DFT results

A (001)-oriented slab of NiCuTe (ca. 12 Å thick, in the ordered crystal's own setting, outermost Cu sites occupied by Fe) was studied in LDA, where its electronic DOS in a window of about ±0.2 eV centered on the Fermi energy equals 0.804 states/eV per atom, its degree of spin polarisation around EF equals -36.95 % and its maximum spin magnetic moment on a single atom equals 2.869 μ_B. The (11-20) surface plane of Co2NiCu in R3m (3.7 Å thick film) was studied in r2SCAN, where its electronic DOS in a window of about ±0.2 eV centered on the Fermi energy equals 0.763 states/eV per atom, its degree of spin polarisation around EF equals -62.35 % and its maximum spin magnetic moment on a single atom equals 2.108 μ_B. The (100) surface plane of FePt in C2/m (4.3 Å thick film) was studied in r2SCAN, where its electronic DOS in a window of about ±0.2 eV centered on the Fermi energy equals 0.669 states/eV per atom, its degree of spin polarisation around EF equals -53.44 % and its maximum spin magnetic moment on a single atom equals 3.365 μ_B. Within WC, Pd2InGa in P63/mmc is found to have an electronic DOS in a window of about ±0.2 eV centered on the Fermi energy of 0.275 states/eV per atom. The (010) surface of In5Ge in Cmmm (8.2 Å film) was studied in r2SCAN, where its electronic DOS in a window of about ±0.2 eV centered on the Fermi energy equals 0.459 states/eV per atom. Within optB86b-vdW, a (111) film of WMo (about 7 Å thick, with Ta for the outermost W) is found to have an electronic DOS in a window of about ±0.2 eV centered on the Fermi energy of 0.762 states/eV per atom. The (010) surface of AgCuAl in P21/m (6.6 Å film) was studied in optPBE-vdW (remark: doubtful), where its electronic DOS in a window of about ±0.2 eV centered on the Fermi energy equals 0.376 states/eV per atom. Within BEEF-vdW, the (001) surface plane of Ir2In5 in C2/c (7.6 Å thick film) is found to have an electronic DOS in a window of about ±0.2 eV centered on the Fermi energy of 0.456 states/eV per atom. SnCoGe in F-43m was studied in optB88-vdW, where its electronic DOS in a window of about ±0.2 eV centered on the Fermi energy equals 0.542 states/eV per atom and its Fermi velocity averaged over the Fermi surface equals 5.465 10⁵ m/s. The (111) surface of PdIn2 in Fm-3m (7.3 Å film) was studied in TM (remark: doubtful), where its electronic DOS in a window of about ±0.2 eV centered on the Fermi energy equals 0.486 states/eV per atom. Within MS-B86bl, the (110) surface plane of Rb2TcBr2I4 in C2/m (12.3 Å thick film) is found to have an electronic DOS in a window of about ±0.2 eV centered on the Fermi energy of 1.424 states/eV per atom. A (11-20) film of Pt2Ag (about 12 Å thick ({110} on the underlying cubic axes), with Li for the outermost Ag) was studied in HSE06, where its electronic DOS in a window of about ±0.2 eV centered on the Fermi energy equals 0.712 states/eV per atom. AgZn2Ga in R3m was studied in r2SCAN, where its electronic DOS in a window of about ±0.2 eV centered on the Fermi energy equals 0.259 states/eV per atom and its Fermi velocity averaged over the Fermi surface equals 10.47 10⁵ m/s. Within SCAN+rVV10, the (100) surface plane of ZrAg5 in C2/m (13.1 Å thick film) is found to have an electronic DOS in a window of about ±0.2 eV centered on the Fermi energy of 0.521 states/eV per atom. Within r²SCAN+rVV10, the (110) surface plane of ScHfRuCo in F-43m (4.4 Å thick film) is found to have an electronic DOS in a window of about ±0.2 eV centered on the Fermi energy of 0.668 states/eV per atom. The (10-10) surface plane of La3RhIn3Sn2 in P-62m (19.9 Å thick film) was studied in HSE06, where its electronic DOS in a window of about ±0.2 eV centered on the Fermi energy equals 0.366 states/eV per atom. Within LDA, TiRu5Si4 in P4/mmm is found to have an electronic DOS in a window of about ±0.2 eV centered on the Fermi energy of 0.245 states/eV per atom. The (100) surface plane of ZrPd2Al5 in I4/mmm (10.2 Å thick film) was studied in BEEF-vdW, where its electronic DOS in a window of about ±0.2 eV centered on the Fermi energy equals 0.381 states/eV per atom. Within r²SCAN+SOC, the (100) surface of Mg2LaZn4 in I4/mmm (3.5 Å film) is found to have an electronic DOS in a window of about ±0.2 eV centered on the Fermi energy of 0.864 states/eV per atom. Within PBEsol, the (001) surface plane of W6Ag in C2/m (10.5 Å thick film) is found to have an electronic DOS in a window of about ±0.2 eV centered on the Fermi energy of 0.964 states/eV per atom. Within PBEsol+SOC, BaWFeP2 in I-4m2 is found to have an electronic DOS in a window of about ±0.2 eV centered on the Fermi energy of 0.636 states/eV per atom, a maximum spin magnetic moment on a single atom of 1.844 μ_B and a maximum absolute m_orb over all atomic sites of 0.106 μ_B. Within HISS, a (11-20)-oriented slab of IrCo2Ni (approximately 8 Å thick, with Pt on the outermost Co sites) is found to have an electronic DOS in a window of about ±0.2 eV centered on the Fermi energy of 0.242 states/eV per atom, a degree of spin polarisation around EF of 11.81 % and a maximum spin magnetic moment on a single atom of 2.349 μ_B. A (100)-oriented slab of HfPd2Cu (~8 Å slab cut parallel to {110} of the tetragonal parent structure, with Li occupying the outermost Cu sites) was studied in r2SCAN, where its electronic DOS in a window of about ±0.2 eV centered on the Fermi energy equals 0.741 states/eV per atom. La3Pd2NiSn3 in P-62m was studied in PBEsol, where its electronic DOS in a window of about ±0.2 eV centered on the Fermi energy equals 0.296 states/eV per atom, its Hill-averaged shear modulus GH equals 44.83 GPa, its E_VRH equals 115.7 GPa, its second-order elastic constant C11 equals 143.8 GPa, its second-order elastic constant C12 equals 53.54 GPa and its second-order elastic constant C13 equals 73.15 GPa. Within r²SCAN+D3(BJ)-ATM, the (100) surface plane of CrB-type ScSi in Cmcm (5.9 Å thick film) is found to have an electronic DOS in a window of about ±0.2 eV centered on the Fermi energy of 1.069 states/eV per atom. The (100) surface of Pt5Cu in C2/m (11.6 Å film) was studied in r²SCAN+SOC, where its electronic DOS in a window of about ±0.2 eV centered on the Fermi energy equals 1.133 states/eV per atom. The (11-20) surface plane of Mg2Pd3Sb in P-3m1 (4.5 Å thick film) was studied in r2SCAN (remark: doubtful), where its electronic DOS in a window of about ±0.2 eV centered on the Fermi energy equals 0.333 states/eV per atom. Within HSE06, a (100) film of PdAuSn6Sb2 (about 12 Å thick (on the ordered crystal's own axes), with In for the outermost Sn) (remark: doubtful: the cells may differ in a second way, such as a distortion that only some of them made, so their differences needn't come from the stated change) is found to have an electronic DOS in a window of about ±0.2 eV centered on the Fermi energy of 0.344 states/eV per atom. The (110) surface plane of HfZrAg in P4/mmm (4.5 Å thick film) was studied in r²SCAN+SOC, where its electronic DOS in a window of about ±0.2 eV centered on the Fermi energy equals 1.256 states/eV per atom. Within rev-vdW-DF2, the (001) surface plane of ScTaGa in P4/nmm (14.9 Å thick film) (remark: doubtful) is found to have an electronic DOS in a window of about ±0.2 eV centered on the Fermi energy of 0.551 states/eV per atom. Within HSE06, the (001) surface plane of Sc3SeS2 in Immm (22.2 Å thick film) is found to have an electronic DOS in a window of about ±0.2 eV centered on the Fermi energy of 0.498 states/eV per atom. Within v2-sregTM, the (110) surface plane of Zr2Co2Sn in Cmmm (3.7 Å thick film) (remark: doubtful) is found to have an electronic DOS in a window of about ±0.2 eV centered on the Fermi energy of 0.961 states/eV per atom.